Calculated properties

crystal & case & method & shortest bond length Si-Co [Å] & longest bond length Si-Co [Å] & bond length Si-O (to the adsorbate) [Å] \\
\hline
clean CoSi2(111) surface with Si–Co–Si trilayer termination & surface Si atom (bonded to 3 Co, and to O of the adsorbate; 0.1 Å above the adsorbate-free surface's top heavy atom) beside intact adsorbed SiMe3(OMe), coverage 0.91 per nm² & r2SCAN+rVV10 & 2.26 & 2.31 & 1.95 \\